Calculated properties

harmonic transition-state theory on r2SCAN+rVV10//rev-vdW-DF2 gives the reaction SiF2CH3* → CH3* + SiF2* on Mo(110) (remark: the same calculation in rev-vdW-DF2 missed its lab check on barriers) a log₁₀ of the forward rate constant kf (s⁻¹) at 200 °C of 6.7, a log₁₀ of the forward rate constant kf (s⁻¹) at 300 °C of 7.6, a log₁₀ of the forward rate constant kf (s⁻¹) at 400 °C of 8.3 and a log₁₀(k_−1/s⁻¹), reverse step, per site with θ = 1 for each reacting adsorbate, T = 300 °C of 6.0. transition-state theory on ωB97M-V//r2SCAN+rVV10 gives (2,4-dimethylpentadienyl)(ethylcyclopentadienyl)ruthenium adsorbed on amorphous SiO2 film surface with an areal OH density of 4.1/nm² (simulation cell cross-section 1.45 nm²) (remark: not checked against measurements; one patch of a glass that a learned potential made; the slab has a lower form) an Arrhenius parameter Ea of molecular desorption at 250 °C of 1.19 eV, a log10(k_des/s⁻¹) for molecular desorption at 150 °C of 4.0, a log10(k_des/s⁻¹) for molecular desorption at 250 °C of 6.8, a log10(k_des/s⁻¹) for molecular desorption at 350 °C of 8.6 and a log10(k_des/s⁻¹) for molecular desorption at 450 °C of 9.9. ωB97M-V//r2SCAN+rVV10 gives the etch step *Hf + *OH + HF(g) → *Hf-F + H2O(g) (HF turning OH into H2O) on hydroxylated monoclinic HfO2(001), with 7.6 bridging OH per nm² (1.06 nm² cell) (remark: not checked against measurements; the barrier may be largely the molecule's release from another site) a ΔE‡ relative to the adsorbed state of 0.36 eV, an energy of the transition state relative to the isolated reactants of -0.35 eV and an Ea,rev (from the adsorbed products) of 0.40 eV. rev-vdW-DF2 on r2SCAN+rVV10 geometries predicts that one H2 molecule in hydrogenated amorphous silicon carbonitride (a-SiCN:H, 21 at.% H, Si46N32C26H28 cell) (most stable location in one simulation box, center-to-nearest-atom distance in undisturbed glass: 2.34 Å, shortest H···H contact: 2.17 Å) (remark: not checked against measurements; the glass is a bond-switching model; for the intact gas, which may also react with the glass) has an E(host + dissolved gas) − E(host) − E(free gas) of -0.10 eV. ωB97X-D3(BJ) predicts that gaseous CoI(CO) (name: carbonyliodocobalt) has a r(Co-I) of 2.448 angstrom, a r(Co-C) of 1.835 angstrom and a carbon–cobalt–iodine angle of 180 °. DFT (r2SCAN) predicts that an In atom (bonded to 6 O; 3.42 Å from the defect) at an O vacancy holding two H (charge 0; as two H on metals; the missing O was bonded to 3 In and 1 Zn; nearest metals In at 2.1 Å, Zn at 2.3 Å, In at 2.5 Å, In at 2.6 Å and Zn at 3.4 Å) in amorphous 1:1:2 indium-gallium-zinc oxide (remark: not checked against measurements; a learned potential made the glass; includes a lasting rearrangement of the glass; with the core hole its sign may differ) has an In 1s XPS binding energy shift (initial-state approximation) referenced to the mean of all In sites in the defect-free film of -0.04 eV and a defect-induced initial-state shift in the In 1s binding energy of the same atom of 0.24 eV. hybrid DFT (HSE06) predicts that a regular Si-Si bond near the interface of SiO2 on Si0.5Ge0.5(001) strained to Si (1.6 Å into the Si0.5Ge0.5 from interface 1, total charge 0, reaction: among the atoms of Si-Si + H2O, a step that breaks Si-Si and O-H and forms Si-O, Si-H and Si-O) (remark: one path at one site in one model; not checked against measurements) has an energy of reaction (final minus initial state) of 0.33 eV. DFT (r2SCAN) predicts that the Σ57 (227)[1-10] symmetric tilt grain boundary in CsCl-type RhAl (remark: not checked against measurements) has a work of separation of 3.38 J m-2. PBEsol ΔSCF on r2SCAN+rVV10 geometries gives a Co atom (in C2CoNO3; bonded to 2 C and N, and to 2 Al of the surface) of reacted Co(CO)3(NO) (split into C2CoNO3 (on Al and Ru) and CO (on Ru)) on bare RuAl (110) substrate (areal coverage of 1.00 per square nanometer) (remark: not checked against measurements; other products may be lower; less sure for a transition metal in a compound) a ΔBE(Co 2p3/2) vs. Co bonded to N and 3 C in Co(CO)3(NO)(g) (adsorbate-free surface work function added) of -4.14 eV. hybrid DFT (HSE06) gives the B–N complex (B_Ga–N_i) in wurtzite GaN (P63mc) (charge 0, spin 1/2, about Cs symmetry, nucleus: Ga with 4 N at 1.92 to 1.94 Å, 2.97 Å from the atom with the most spin) (remark: the isotropic part lacks core polarization) a gallium-69 contact hyperfine constant of -35.8 MHz and a Ga-69 dipolar hyperfine constant A_dip (A∥ = A_iso + 2A_dip) of -0.75 MHz. r2SCAN+rVV10//rev-vdW-DF2 predicts that the reaction of adsorbed SiCH3 with adsorbed H to give adsorbed CH4 and adsorbed Si on the Si-terminated (112) surface of tetragonal WSi2 (remark: the same calculation in rev-vdW-DF2 missed its lab check) has a transition-state energy relative to the separately adsorbed reactants of 2.53 eV. HSE06 on r2SCAN geometries predicts that a Zn atom (bonded to 4 O; 3.67 Å from the defect) at interstitial H (charge -1; as a hydroxyl; nearest metals Zn at 2.4 Å, Zn at 2.4 Å, Zn at 2.5 Å, In at 2.8 Å and In at 2.9 Å) in amorphous 3:1:2 indium-gallium-zinc oxide (remark: such values missed their lab check; a learned potential made the glass; metals trap two of the electrons, and in HSE06 such forms are almost never as stable as charge +1; the sign means little, as η is near 1) has a ⁶⁷Zn NMR quadrupolar coupling parameter C_Q of -9.3 MHz. DFT (r2SCAN) predicts that N on O's site in amorphous Ga-Zn oxide (Ga:Zn = 1:1) (at an O site originally bonded to Ga at 1.84 Å, Ga at 1.89 Å, Zn at 1.91 Å) (remark: a learned potential made the glass; not checked against measurements, and a related check on crystals missed; one site in one model) has a (+1/-1) defect level above the top of the valence band of 0.82 eV. ωB97M-V//ωB97X-D3(BJ) predicts that gaseous GaBr3(OMe2) (name: tribromo(dimethyl ether)gallium) has a change in cation energy upon geometry optimization from the neutral structure of -0.81 eV. r2SCAN+rVV10//rev-vdW-DF2 gives the reaction TiCpCl* → TiCl* + (Cp)* on Al-terminated γ-TiAl(110) (remark: this method puts whole depositions too far uphill; the energy of spin polarization is rev-vdW-DF2's; the slab's lower magnetic state isn't used) a ΔrE for separately adsorbed species of 1.66 eV. harmonic transition-state theory on r2SCAN+rVV10//rev-vdW-DF2 predicts that CHNH2(ads) → NH2(ads) + CH(ads) on RhSi(011) with Si termination, MnP structure type, axes b < a < c (remark: the same calculation in rev-vdW-DF2 missed its lab check on barriers) has a log₁₀ of the forward rate constant kf (s⁻¹) at 200 °C of 3.6, a log₁₀ of the forward rate constant kf (s⁻¹) at 300 °C of 5.1, a log₁₀ of the forward rate constant kf (s⁻¹) at 400 °C of 6.2 and a log₁₀(k_−1/s⁻¹), reverse step, per site with θ = 1 for each reacting adsorbate, T = 300 °C of 2.4.